Computed values

We ran PET-OMAD-S (machine-learned potential) on CdZn₃Se₃Te (R3m) and found that its cell volume per atom is 25.1 Å³ per atom.